DFT results

Calculations on a surface Zn atom (bonded to 3 F and O, and to Cl of the adsorbate; 1.3 Å below the adsorbate-free surface's top heavy atom) beside reacted TaCl5 (split into Cl4Ta (on F, O and Zn) and Cl (on Zn)) on fluorinated ZnO(10-10) surface of wurtzite, 11.9 F per nm² (adsorbate coverage of 0.75 per nm²) with HSE06 ΔSCF on r2SCAN+rVV10 geometries (remark: its lab check passed, but had no case like this; the surface is metastable, as it has a lower form; other products may be lower) yield a Zn 2p3/2 core-level shift with respect to the substrate line of 0.63 eV.